At the RPBE level, diffusion of the pair of substitutional Ag and a vacancy on Si sites along the (112)[1-10] symmetric tilt grain boundary in C11b WSi2 (remark: not checked against measurements; may depend on the cell's width) shows a ΔEm ([1-10]) of 2.10 eV, a lowest-direction migration energy relative to bulk of 1.38 eV and a migration barrier in the easiest direction minus the bulk's, plus the segregation energy of -0.94 eV.
At the PBEsol level, rocksalt-structured AlN with 16.7% of its cation sites taken by Li and 16.7% by P (fully relaxed, single Al32Li8P8N48 SQS) (remark: the same calculation in r2SCAN+rVV10 missed its lab check) shows a total energy difference with respect to the wurtzite phase of 105.2 meV per formula unit.